First-principles data

| compound | case | theory | remark | common logarithm of the forward rate coefficient in s⁻¹, with zero-point correction, at 125 °C | common logarithm of the forward rate coefficient in s⁻¹, with zero-point correction, at 400 °C |
|---|---|---|---|---|---|
| an N dangling bond (backed by two Al and one Ga) near the interface of SiO2 on the polar faces of Al0.25Ga0.75N | 0.8 Å into the Al0.25Ga0.75N from interface 2, the N face, (000-1), of Al0.25Ga0.75N against SiO2, total charge 0, reaction: N-H → bare N + H on a nearby anion | HISS + transition-state theory with a kT/h prefactor | one path at one site in one model; not checked against measurements | -2.3 | 4.1 |